Calculated properties

PBEsol+DMFT predicts that the (110) surface plane of CrMnAl2 [P4mm] (4.1 Å film) has a largest lasting magnetic moment of any d shell in the paramagnetic regime of 3.442 μ_B and a maximum equal-time d-shell moment of 3.724 μ_B.